Computed values

An In atom (neighbours O at 2.07, 2.12, 2.19, 2.23 and 2.35 Å; H at 1.91 Å; nearest metal Zn at 2.96 Å; 1.91 Å from the defect) at interstitial H (charge 0; as H on metal; nearest metals Zn at 1.7 Å, In at 1.9 Å, Ga at 2.8 Å, Zn at 2.8 Å and In at 2.9 Å) in amorphous form of InGaZnO₄ was studied in LAK on r2SCAN geometries (remark: a learned potential made the glass; the structure isn't a minimum in HSE06; the isotropic part lacks core polarization; this form is never the stable one in HSE06), where its isotropic part of the ¹¹⁵In hyperfine tensor equals -62.0 MHz, its ¹¹⁵In A-tensor principal value (smallest by absolute value) equals -21.0 MHz, its ¹¹⁵In HFCC (intermediate-magnitude principal component) equals -78.0 MHz and its ¹¹⁵In HFCC (largest-magnitude principal component) equals -86.0 MHz.